Calculated properties

YCrSi2 in Cmcm, orthorhombic | r2SCAN meta-GGA | 4d orbital population per Y atom (occupied states) 2.2 | yttrium 4d band centre (filled states only, Fermi level at zero) -2.90 eV | 3d orbital population per Cr atom (occupied states) 5.1 | chromium 3d band centre (filled states only, Fermi level at zero) -2.31 eV | 3p orbital population per Si atom (occupied states) 3.0 | silicon 3p band centre (filled states only, Fermi level at zero) -3.92 eV
Cs3RbK4Cl8 in R-3m | r²SCAN+rVV10 | 5p orbital population per Cs atom (occupied states) 6.0 | Cs 5p-band center vs. VBM (occupied states) -5.85 eV | 4p orbital population per Rb atom (occupied states) 6.0 | Rb 4p-band center vs. VBM (occupied states) -8.51 eV | 3p orbital population per K atom (occupied states) 6.0 | K 3p-band center vs. VBM (occupied states) -10.85 eV
V2SnC in R-3m, rhombohedral | r2SCAN meta-GGA | 3d orbital population per V atom (occupied states) 3.9 | vanadium 3d band centre (filled states only, Fermi level at zero) -2.41 eV | 5s orbital population per Sn atom (occupied states) 1.4 | tin 5s band centre (filled states only, Fermi level at zero) -7.67 eV | 5p orbital population per Sn atom (occupied states) 2.8 | tin 5p band centre (filled states only, Fermi level at zero) -3.76 eV
Ni8GaAs2 in Immm, orthorhombic | r2SCAN meta-GGA | 3d orbital population per Ni atom (occupied states) 8.9 | nickel 3d band centre (filled states only, Fermi level at zero) -2.05 eV | 4s orbital population per Ga atom (occupied states) 1.3 | gallium 4s band centre (filled states only, Fermi level at zero) -7.96 eV | 4p orbital population per Ga atom (occupied states) 2.6 | gallium 4p band centre (filled states only, Fermi level at zero) -4.23 eV
Sc3Fe4P4 in Immm | r2SCAN meta-GGA | 3d orbital population per Sc atom (occupied states) 2.0 | scandium 3d band centre (filled states only, Fermi level at zero) -2.92 eV | 3d orbital population per Fe atom (occupied states) 6.8 | iron 3d band centre (filled states only, Fermi level at zero) -2.71 eV | 3p orbital population per P atom (occupied states) 4.0 | phosphorus 3p band centre (filled states only, Fermi level at zero) -4.61 eV
AlTe2 in C2/m, monoclinic | r²SCAN+rVV10 | 3p orbital population per Al atom (occupied states) 1.9 | 5s orbital population per Te atom (occupied states) 1.8 | Te 5s-band center vs. VBM (occupied states) -11.19 eV | 5p orbital population per Te atom (occupied states) 4.3 | Te 5p-band center vs. VBM (occupied states) -2.88 eV
CuAu2InO6 in C2/c, monoclinic | r²SCAN+U+rVV10 | 5p orbital population per In atom (occupied states) 0.7 | In 5p-band center vs. VBM (occupied states) -3.83 eV | 2p orbital population per O atom (occupied states) 4.9 | O 2p-band center vs. VBM (occupied states) -3.30 eV
VNi2B4 in Immm, orthorhombic | r2SCAN meta-GGA | 3d orbital population per V atom (occupied states) 3.9 | vanadium 3d band centre (filled states only, Fermi level at zero) -3.38 eV | 3d orbital population per Ni atom (occupied states) 8.7 | nickel 3d band centre (filled states only, Fermi level at zero) -3.07 eV | 2p orbital population per B atom (occupied states) 2.7 | boron 2p band centre (filled states only, Fermi level at zero) -6.06 eV
RaZrN2 in P4/nmm, tetragonal | r2SCAN meta-GGA | 4d orbital population per Zr atom (occupied states) 2.3 | Zr 4d-band center vs. VBM (occupied states) -2.64 eV | 2p orbital population per N atom (occupied states) 4.4 | N 2p-band center vs. VBM (occupied states) -1.84 eV
Na2Pd3Si in R-3m | r2SCAN meta-GGA | 4d orbital population per Pd atom (occupied states) 9.4 | palladium 4d band centre (filled states only, Fermi level at zero) -2.87 eV | 3p orbital population per Si atom (occupied states) 2.9 | silicon 3p band centre (filled states only, Fermi level at zero) -3.31 eV
KIrTeO6 in Imma, orthorhombic | r2SCAN meta-GGA | 3p orbital population per K atom (occupied states) 6.0 | K 3p-band center vs. VBM (occupied states) -12.53 eV | 5d orbital population per Ir atom (occupied states) 6.3 | Ir 5d-band center vs. VBM (occupied states) -4.25 eV | 5s orbital population per Te atom (occupied states) 0.7 | Te 5s-band center vs. VBM (occupied states) -10.69 eV
LaFeSi2 in R-3m, rhombohedral | r2SCAN meta-GGA | 3p orbital population per Si atom (occupied states) 2.9 | silicon 3p band centre (filled states only, Fermi level at zero) -3.59 eV
Ba2TiO3F in P4/nmm, tetragonal | r²SCAN+U | 2p orbital population per F atom (occupied states) 5.7 | F 2p-band center vs. VBM (occupied states) -7.21 eV
AuSe2Br in Cm, monoclinic | r²SCAN+rVV10 | 5d orbital population per Au atom (occupied states) 9.3 | gold 5d band centre (filled states only, Fermi level at zero) -5.02 eV | 4p orbital population per Se atom (occupied states) 4.1 | selenium 4p band centre (filled states only, Fermi level at zero) -4.20 eV | 4p orbital population per Br atom (occupied states) 5.4 | bromine 4p band centre (filled states only, Fermi level at zero) -2.16 eV
MoTe2Se2Br in P-1, triclinic | r²SCAN+rVV10 | 4d orbital population per Mo atom (occupied states) 5.3 | Mo 4d-band center vs. VBM (occupied states) -2.58 eV | 5s orbital population per Te atom (occupied states) 1.9 | Te 5s-band center vs. VBM (occupied states) -10.97 eV | 5p orbital population per Te atom (occupied states) 3.7 | Te 5p-band center vs. VBM (occupied states) -3.08 eV
Y2Pd5Ga in I4mm, tetragonal | r2SCAN meta-GGA | 4d orbital population per Y atom (occupied states) 1.9 | yttrium 4d band centre (filled states only, Fermi level at zero) -3.25 eV | 4d orbital population per Pd atom (occupied states) 9.3 | palladium 4d band centre (filled states only, Fermi level at zero) -3.38 eV | 4s orbital population per Ga atom (occupied states) 1.2 | gallium 4s band centre (filled states only, Fermi level at zero) -6.69 eV
La2HTe2F in P-6m2 | r2SCAN meta-GGA | 5d orbital population per La atom (occupied states) 1.7 | La 5d-band center vs. VBM (occupied states) -2.40 eV | 4f orbital population per La atom (occupied states) 0.2 | La 4f-band center vs. VBM (occupied states) -1.52 eV | 1s orbital population per H atom (occupied states) 1.2 | H 1s-band center vs. VBM (occupied states) -2.02 eV
BaAgAu2Ga in I-4m2, tetragonal | r2SCAN meta-GGA | 5p orbital population per Ba atom (occupied states) 6.0 | barium 5p band centre (filled states only, Fermi level at zero) -13.66 eV | 4d orbital population per Ag atom (occupied states) 9.9 | silver 4d band centre (filled states only, Fermi level at zero) -4.67 eV | 5d orbital population per Au atom (occupied states) 9.7 | gold 5d band centre (filled states only, Fermi level at zero) -4.58 eV
ScTaRu2 in Fm-3m, cubic | r2SCAN meta-GGA | 3d orbital population per Sc atom (occupied states) 1.8 | scandium 3d band centre (filled states only, Fermi level at zero) -2.91 eV | 5d orbital population per Ta atom (occupied states) 3.7 | tantalum 5d band centre (filled states only, Fermi level at zero) -3.26 eV | 4d orbital population per Ru atom (occupied states) 7.4 | ruthenium 4d band centre (filled states only, Fermi level at zero) -3.03 eV
In2ZrBr6 in P21/c, monoclinic | r²SCAN+rVV10 | 5s orbital population per In atom (occupied states) 2.0 | In 5s-band center vs. VBM (occupied states) -2.21 eV | 5p orbital population per In atom (occupied states) 0.8 | 4d orbital population per Zr atom (occupied states) 2.5 | 4p orbital population per Br atom (occupied states) 5.3 | Br 4p-band center vs. VBM (occupied states) -2.44 eV
Sc2CuGa in Fm-3m, cubic | r2SCAN meta-GGA | 4p orbital population per Ga atom (occupied states) 2.9 | gallium 4p band centre (filled states only, Fermi level at zero) -2.24 eV
Ta4GaC2S in P-6m2, hexagonal | r2SCAN meta-GGA | 2p orbital population per C atom (occupied states) 3.3 | carbon 2p band centre (filled states only, Fermi level at zero) -5.57 eV | 3p orbital population per S atom (occupied states) 4.5 | sulfur 3p band centre (filled states only, Fermi level at zero) -6.43 eV
Bi2MgAlO6 in P21/c, monoclinic | r2SCAN meta-GGA | 6s orbital population per Bi atom (occupied states) 1.7 | bismuth 6s band centre (filled states only, Fermi level at zero) -8.52 eV | 6p orbital population per Bi atom (occupied states) 1.3 | bismuth 6p band centre (filled states only, Fermi level at zero) -4.22 eV | 3p orbital population per Al atom (occupied states) 0.6 | aluminum 3p band centre (filled states only, Fermi level at zero) -4.47 eV
Sr2Pd4InGe3 in P-4m2, tetragonal | r2SCAN meta-GGA | 4s orbital population per Ge atom (occupied states) 1.5 | germanium 4s band centre (filled states only, Fermi level at zero) -8.70 eV | 4p orbital population per Ge atom (occupied states) 3.0 | germanium 4p band centre (filled states only, Fermi level at zero) -2.96 eV
Ba3InGa4 in C2/m, monoclinic | r2SCAN meta-GGA | 4s orbital population per Ga atom (occupied states) 1.3 | gallium 4s band centre (filled states only, Fermi level at zero) -5.76 eV | 4p orbital population per Ga atom (occupied states) 2.4 | gallium 4p band centre (filled states only, Fermi level at zero) -2.43 eV
Ba3SrSi8O8N8 in P1 | r2SCAN meta-GGA | 5p orbital population per Ba atom (occupied states) 5.9 | Ba 5p-band center vs. VBM (occupied states) -11.07 eV | 3p orbital population per Si atom (occupied states) 1.1 | Si 3p-band center vs. VBM (occupied states) -4.52 eV | 2p orbital population per O atom (occupied states) 5.3 | O 2p-band center vs. VBM (occupied states) -2.39 eV
Mg2Ni3Al in R-3m, rhombohedral | r2SCAN meta-GGA | 3d orbital population per Ni atom (occupied states) 9.0 | nickel 3d band centre (filled states only, Fermi level at zero) -1.76 eV | 3p orbital population per Al atom (occupied states) 2.8 | aluminum 3p band centre (filled states only, Fermi level at zero) -3.65 eV
Hf2ZrTaN4 in P2/m, monoclinic | r2SCAN meta-GGA | 2p orbital population per N atom (occupied states) 4.1 | nitrogen 2p band centre (filled states only, Fermi level at zero) -6.04 eV
MnSn2F11 in C2, monoclinic | r²SCAN+U | 3d orbital population per Mn atom (occupied states) 4.7 | Mn 3d-band center vs. VBM (occupied states) -3.45 eV | 5s orbital population per Sn atom (occupied states) 0.5 | Sn 5s-band center vs. VBM (occupied states) -7.07 eV | 5p orbital population per Sn atom (occupied states) 0.7 | Sn 5p-band center vs. VBM (occupied states) -4.60 eV
MgAl2B28 in Cm | r2SCAN meta-GGA | 3p orbital population per Al atom (occupied states) 1.3 | Al 3p-band center vs. VBM (occupied states) -7.61 eV | 2p orbital population per B atom (occupied states) 2.4 | B 2p-band center vs. VBM (occupied states) -5.15 eV
Ni5Te2O12 in C2, monoclinic | r²SCAN+U | 2p orbital population per O atom (occupied states) 5.0 | O 2p-band center vs. VBM (occupied states) -3.46 eV
SrVO(PO4) in C2/c, monoclinic | r²SCAN+U | 3d orbital population per V atom (occupied states) 3.2 | V 3d-band center vs. VBM (occupied states) -2.96 eV | 3p orbital population per P atom (occupied states) 1.0 | P 3p-band center vs. VBM (occupied states) -8.20 eV | 2p orbital population per O atom (occupied states) 5.1 | O 2p-band center vs. VBM (occupied states) -5.52 eV